{"compound": "cubic LiMnF₃", "space_group": "P2₁3", "method": "DFT-PBEsol", "remark": "not the ground state", "formation energy per atom [eV per atom]": -2.52}
{"compound": "cubic FeNi", "space_group": "Pm3̄m", "method": "revTPSS", "formation energy per atom [eV per atom]": 0.09}
{"compound": "rhombohedral AlGaSe₃", "space_group": "R32", "method": "SCAN", "remark": "doubtful: it includes the strain energy of another functional's geometry", "formation energy per atom [eV per atom]": -0.66}
{"compound": "ScSbSeTe2", "space_group": "R3m", "method": "PBE+D3(BJ)", "formation energy per atom [eV per atom]": -0.77}
{"compound": "hexagonal Ta₂MoN₃", "space_group": "P6̄", "method": "DFT-PBE", "formation energy per atom [eV per atom]": -0.81}
{"compound": "trigonal TaSi₇C₄Ge₄", "space_group": "P3m1", "method": "DFT-PBE", "remark": "doubtful: it includes the strain energy of another functional's geometry", "formation energy per atom [eV per atom]": 0.28}
{"compound": "orthorhombic HgInGaS₄", "space_group": "Aem2", "method": "WC", "remark": "doubtful: it includes the strain energy of another functional's geometry", "formation energy per atom [eV per atom]": -0.50}
{"compound": "CaYSbS", "space_group": "P4/mmm", "method": "DFT-PBEsol", "formation energy per atom [eV per atom]": -1.60}
{"compound": "rhombohedral Eu₄ZrAl₁₅", "space_group": "R3̄m", "method": "PBE+U", "formation energy per atom [eV per atom]": -0.20}
{"compound": "tetragonal AgCuH₂O₂", "space_group": "P4̄m2", "method": "DFT (LDA)", "remark": "doubtful: it includes the strain energy of another functional's geometry", "formation energy per atom [eV per atom]": -0.52}
{"compound": "trigonal Ni₄Ag₅Sn₃", "space_group": "P3m1", "method": "PW91", "remark": "doubtful: it includes the strain energy of another functional's geometry", "formation energy per atom [eV per atom]": 0.08}
{"compound": "orthorhombic Ag₃CuIn₈", "space_group": "C222", "method": "DFT-PBE", "formation energy per atom [eV per atom]": -0.02}